Within PET-OMat-S (machine-learned potential), Ba1 Ni2 Pd3 [P6/mmm] (remark: without LO-TO splitting) is found to have an ω_max(Γ) of 233 1/cm.